DFT results

Ba5PuS6 (space group No. 12) by r2SCAN+rVV10 -> N(EF) including spin-orbit coupling 0.46 per eV per atom